DFT results

compound  symmetry  case  method  remark  result
AsSO3F  P2_1/m  -  r²SCAN  -  mean atomic volume 15.9 Å³ per atom
VIrCo  P6_3/mmc  -  MS2  -  DOS near E_F (about ±0.2 eV) 0.655 states/eV per atom
LaRu2GeSi  I4mm  -  vdW-DF3-opt2  -  mean atomic volume 18.1 Å³ per atom
AlBAsSb  Pmm2  -  GGA-PBEsol  without LO-TO splitting  ω_max(Γ) 554 1/cm
WV2SiC4  P3m1  -  LDA  -  DOS near E_F (about ±0.2 eV) 0.613 states/eV per atom
CdNbAu2  P4/mmm  -  r²SCAN+rVV10  -  mean atomic volume 17.8 Å³ per atom
Ba2AgAs  R3m  -  PET-OMat-S (machine-learned potential)  -  bulk elastic modulus 19 GPa
SrPb2Te3  P-3m1  -  LDA  doubtful: it includes the strain energy of another functional's geometry  ΔE_f -0.79 eV per atom
TlCu3S2  C2/m  -  GGA-PBEsol  without LO-TO splitting  ω_max(Γ) 332 1/cm
Ga5AlP4As2  P3m1  -1% uniaxial strain along [11-20]  GGA-PBEsol  -  calculated energy band gap 0.29 eV
VW2Mo5  I4/mmm  -  GGA-PBEsol  without LO-TO splitting  ω_max(Γ) 274 1/cm
Sn2Si3Ge5  R3m  -  GFN1-xTB (tight binding)  without LO-TO splitting  ω_max(Γ) 348 1/cm
CoCuSn2  I-4m2  -  GGA-PBEsol  -  lowest optical-branch frequency at the BZ center (negative for an imaginary mode) 49.75 1/cm
CsNaC2  Pmmn  -  rMS-RPBEl  -  ΔE_f 0.16 eV per atom
PNO2F6  Cmmm  -  SevenNet-0+D3(BJ) (machine-learned potential)  -  lowest optical-branch frequency at the BZ center (negative for an imaginary mode) 45.54 1/cm
In2GaP2As  Cm  using the In2GaP2Sb cell parameters  HSE  -  calculated smallest valence-to-conduction band gap at the same k-point 0.691 eV